Simulation summary

Within optB88-vdW//rev-vdW-DF2, the dissociation of adsorbed IrF₆ into adsorbed IrF₅ and F on Ir(211) (remark: the same calculation in rev-vdW-DF2 missed its lab check; the top lies below the separated reactants or products) is found to have an E_TS − E_IS, with the adsorbed reactant as initial state of -0.01 eV and a TS energy vs. gas-phase reactant of -3.08 eV.
Within r²SCAN, the (Hᵢ–Hf_Zr) defect complex in monoclinic zirconium oxide (charge +1, C1 symmetry, local vibrational mode: the highest of 2, mainly a stretch of O-H) is found to have a change in harmonic wavenumber upon deuteration at the defect's H site of -958.3 1/cm, a H/D wavenumber ratio in the harmonic approximation on deuteration of the defect of 1.375 and a harmonic wavenumber shift Δν for ¹⁸O-for-¹⁶O substitution at one oxygen atom 0.98 Å from the defect's hydrogen of -10.9 1/cm.
Within PBEsol, Ag_4 cluster adsorbed on Cu(100) (most stable configuration found, no reaction with the surface) (remark: the same calculation in r2SCAN+rVV10 missed its lab check) is found to have a cluster binding energy per atom vs. separated adatoms on the surface (positive = bound) of 0.21 eV, an E_(N−1) + E_1 − E_N (adsorbed clusters and isolated adatom) of 0.31 eV, a per-atom energy with the bulk metal as zero of 0.12 eV, a cohesive energy per atom of the adsorbed cluster, including its bonding to the surface, vs. free atoms (positive = bound) of 2.97 eV and an energy to split into supported clusters of 2 and 2 atoms of 0.36 eV.
Ca substituting for Cd at an intrinsic stacking fault (ISF) on (111) in cadmium telluride [F-43m, cubic] (defect charge of 0) was studied in PBEsol on r2SCAN geometries (remark: not checked against measurements), where its ΔE_seg (site adjacent to the fault plane, nearest position, negative = segregation favored) equals -0.045 eV.
indium on the aluminum site near the interface of a-Al₂O₃ on a-InGaZnO₄ (5.1 Å into the amorphous Al2O3 from interface 1, at a site bonded to 5 O, Fermi level at the VBM of amorphous InGaZnO4, against tetragonal In and fcc Al) was studied in HISS (remark: one site in one model; a hybrid's energy for a metal is a doubtful reference; not checked against measurements), where its formation energy of the 0 charge state equals 5.03 eV.
gaseous MoCpCl(CO)2 (name: dicarbonylchloro(cyclopentadienyl)molybdenum) was studied in PBE0-D3(BJ)//ωB97X-D3(BJ) (remark: not checked against measurements), where its anion VDE equals 2.42 eV.
Within ωB97M-V//ωB97X-D3(BJ), the gas-phase dissociative ionization e⁻ + W(CO)(NH3) → W(NH3)⁺ + CO + 2 e⁻ (remark: not checked against measurements) is found to have a 0 K thermochemical limit for the reaction of 7.53 eV.
Within r2SCAN + T-matrix and Boltzmann transport, Cu_C in 4H-silicon carbide (4H phase, Cu displaced from the quasi-cubic C site on relaxation, +3 charge state, 1×10²⁰ defects per cm³, without phonon-electron scattering) (remark: this method missed its lab check on dopants that give free carriers; the defect's scattering is probably a little low) is found to have a mean defect-induced phonon scattering rate at 2 THz of 1.4 ns⁻¹, a mean defect-induced phonon scattering rate at 3 THz of 230 ns⁻¹, a mean defect-induced phonon scattering rate at 4 THz of 230 ns⁻¹, a mean defect-induced phonon scattering rate at 6 THz of 52 ns⁻¹, a mean defect-induced phonon scattering rate at 8 THz of 140 ns⁻¹ and a mean defect-induced phonon scattering rate at 12 THz of 170 ns⁻¹.
RuLuB₂ [Pnma, orthorhombic] (after r2SCAN structural relaxation, unit cell with b < a < c) was studied in LAK + Boltzmann transport with a constant mean free path (remark: the same calculation in r2SCAN missed its lab check), where its apparent carrier concentration from the magnitude of the mean Hall coefficient at 295 K equals 1.39 ×10²² cm⁻³ and its Hall mobility μ_H at 295 K per nanometer of mean free path equals 2.02 cm²/(V s).
N_O in disilicon dinitride oxide [Cmc2₁, orthorhombic] (Cs-symmetric defect, net charge -1) was studied in HSE06 at r2SCAN's lattice, where its average distance between the defect N atom and 2 neighboring Si atoms equals 1.615 Å.
(2,4-dimethylpentadienyl)(ethylcyclopentadienyl)ruthenium adsorbed on bare Cu2O(111) (coverage 0.81 per nm², intact) was studied in ωB97M-V//r2SCAN+rVV10 (remark: not checked against measurements; the surface is metastable, as it has a lower form), where its binding energy to the surface (negative if bound) equals -1.65 eV.
Within CCSD(T)//PBE0-D3(BJ), the gas-phase reaction SiH3(NHMe) → SiH2 + MeNH2 (remark: not checked against measurements) is found to have an enthalpy of activation, ΔH‡, at T = 298 K for one step of 289.6 kJ mol⁻¹.